First-principles data

compound, space group, system, method, remark, result
P adatom on Al/Co-terminated CoAl(110), -, -, r²SCAN+rVV10//rev-vdW-DF2, the same calculation in rev-vdW-DF2 missed its lab check; the slab's lower magnetic state isn't used, energy of formation from PH3(g) and H2(g) -1.69 eV
[Al(C10H12N2O8)(OH)]²⁻ in aqueous solution, -, "octahedral, singlet, ligand bound by 2 amine N and 3 carboxyl O; ligand, in any protonation state: ethylenediaminetetraacetate", ωB97M-V/SMD//B3LYP-D4 with no outer waters, -, min. Wiberg BO for Al–O(carboxyl) 0.40; Al–O(ligand carboxyl) Wiberg bond order (max.) 0.41; lowest Wiberg bond order from Al to the ligand's amine N 0.27; highest Wiberg bond order from Al to the ligand's amine N 0.28; Al-OH bond order (Wiberg) 0.59
amorphous In-Ga-Zn oxide (In:Ga:Zn = 1:3:6), -, "O atom (bonded to 2 In and 1 Zn at 1.97 to 2.15 Å), defect-free, quenched sample 4", HSE06 on r²SCAN geometries, such values missed their lab check; a learned potential made the glass, ¹⁷O C_Q -2.97 MHz
the gas-phase reaction InF3(NH3) → InF3 + NH3, -, -, a collision-limit estimate on r²SCAN-D4//PBE0-D3(BJ), not checked against measurements, common logarithm of an upper bound on the high-pressure-limit rate constant in s⁻¹ at 200 °C 1.5; common logarithm of an upper bound on the high-pressure-limit rate constant in s⁻¹ at 300 °C 4.2; common logarithm of an upper bound on the high-pressure-limit rate constant in s⁻¹ at 400 °C 6.1
amorphous SiO2 with 4.1 OH per nm², -, "reaction O-H* + SiH(NMe2)3 → O-SiH(NMe2)2* + HNMe2 (SiH(NMe2)3 = tris(dimethylamino)silane) at a full inhibitor layer of (dimethylamino)trimethylsilane (bound by SiMe3(NMe2) + H* → SiC3H9* + C2H7N; 2.8 per nm²), less one molecule per cell,, 1.45 nm² cell", rev-vdW-DF2//r²SCAN+rVV10, not checked against measurements; one patch of a glass that a learned potential made; the by-product is still bonded; the slab has a lower form, energy of the byproduct-bound intermediate relative to the separated reactants 0.12 eV
InGaZnO4 in a low-density amorphous state at 4.75 g/cm³, -, "O atom (bonded to 1 In and 2 Ga; 2.97 Å from the defect) at an O vacancy holding one H (charge -1; as H on metal; the missing O was bonded to 3 In; nearest metals In at 2.0 Å, In at 2.2 Å, In at 2.3 Å, Ga at 3.2 Å and Zn at 3.6 Å)", r2SCAN, "not checked against measurements; a learned potential made the glass; it may ionize in a larger cell; metals trap two of the electrons, and in HSE06 such forms are almost never as stable as charge +1; without the cell's charged background, about 0.2 eV higher per unit of positive charge; with the core hole its sign may differ", "ΔE_B(O 1s, initial state) with respect to the pristine-film O average 0.08 eV; O 1s BE shift (initial state only, same atom, defective minus pristine) -0.37 eV"
rutile SnO2, P42/mnm, "vacancy of Sn next to interstitial H, in its lowest form at each charge", HSE06, the supercell may bias an open shell's anisotropy; not checked against measurements, "change in defect formation energy at -1.5% volumetric strain under hydrostatic deformation, charge state -2, Fermi level at the VBM 126 meV; change in defect formation energy at +1.5% volumetric strain under hydrostatic deformation, charge state -2, Fermi level at the VBM -152 meV; E_form(ε_biax = -2%) − E_form(ε_biax = 0), (001) plane, q = -2, E_F = E_V 289 meV; E_form(ε_biax = +2%) − E_form(ε_biax = 0), (001) plane, q = -2, E_F = E_V -408 meV; strain-induced shift in formation energy for the lowest-energy defect orientation, uniaxial stress along [100], -1% strain, q = -2, E_F = E_VBM 28 meV; strain-induced shift in formation energy for the lowest-energy defect orientation, uniaxial stress along [100], +1% strain, q = -2, E_F = E_VBM -46 meV"
anatase TiO2, I41/amd, "iron substituting for titanium, in its lowest form at each charge", DD-r²SCAN, the supercell may bias an open shell's anisotropy; not checked against measurements, lowest eigenvalue of the elastic dipole tensor in charge state 0 (positive for lattice expansion) -3.3 eV; intermediate eigenvalue of the elastic dipole tensor in charge state 0 (positive for lattice expansion) 0.6 eV; largest principal value of the elastic dipole tensor in charge state 0 (positive for lattice expansion) 0.6 eV
"CoSi2(111) (bare, Si-Co-Si termination)", -, "MoO2Cl2 adsorbed, 1.10 nm² cell", r²SCAN+rVV10, the adsorbed molecule has a nearly broken bond, "shortest O–Si distance between the molecule and the surface (O in the molecule, Si in the surface) 1.67 Å; shortest Mo–Si distance between the molecule and the surface (Mo in the molecule, Si in the surface) 2.53 Å; shortest Cl–Si distance between the molecule and the surface (Cl in the molecule, Si in the surface) 2.15 Å; relative lengthening of the molecule's most elongated Mo-Cl bond upon adsorption 24 %; net QTAIM (Bader) charge of the adsorbed species -2.61 e"
the fourth transition state in the aqueous cleavage of the Si-N bond of Si(NHSiH3)2F-NHSiH3 (a cluster model of silicon nitride) by water (helped by H2PO4⁻), -, "3 further explicit waters, etchant at 1 mol/L, associative path; at this point: Si-N breaks", ωB97M-V/SMD//B3LYP-D4, -, Wiberg bond index of the Si–N bond to the leaving group 0.14; charge of the central Si in Knizia's intrinsic atomic orbital scheme 1.85 e; net atomic charge of the leaving N from IAO population analysis -0.99 e
gaseous IrH2Cl, -, name: chlorodihydridoiridium, r²SCAN-D4//ωB97X-D3(BJ), not checked against measurements, vertical IP 9.00 eV; adiabatic ionization energy 8.96 eV; VEA 1.39 eV; AEA 2.45 eV; vertical photodetachment energy of the anion 2.73 eV
"Mo(110)-(2×1)-O (0.5 ML, threefold hollow sites) after adsorption of 3.6 F atoms/nm²", -, "reaction F(g) → F(surface), 1.12 nm² cell", rev-vdW-DF2//r²SCAN+rVV10, r2SCAN+rVV10 missed its lab check, "coverage-averaged reaction energy, 0 → this coverage -4.97 eV"
2H-MoTe2, P63/mmc, "O on Te's site, with the pure elements as reservoirs", HSE06, not checked against measurements, energy of defect formation with the Fermi level at the gap centre -1.18 eV; ground-state defect charge for E_F − E_V = E_g/2 0.00 e; formation energy E_f of the defect with charge 0 for a Fermi level at the top of the valence band -1.18 eV
clean Si(001)-2×1, -, "band of the twist of SiH2 bonded to C and Ge (mixed with the rock of CH3 bonded to Si; one mode per cell) at the reacting site after the step SiH3CH3(g) → SiH2CH3* + H* (at neighbouring atoms of two dimers in one row (bare Ge and bare Ge)), 2.4 nm² cell", r²SCAN+rVV10, the product may have lower forms, relative weight of the specified vibration in the band 75 %
m-HfO2, -, ruthenium interstitial, G0W0@r²SCAN + r²SCAN relaxation energies, a lower state may be missing; less sure for a partly filled d or f shell; an unsure finite-size correction; the host's gap may be too narrow; not converged with the cell's size; not checked against measurements, (+2/+3) triple donor level above the valence band 1.91 eV
reaction Ti(N(CH3)2)2Cl2* → Ti(N(CH3)2)Cl2* + N(CH3)2* on Al-terminated γ-TiAl(110), -, -, optB88-vdW//rev-vdW-DF2, this method puts whole depositions too far uphill, reaction energy with each species adsorbed separately 0.05 eV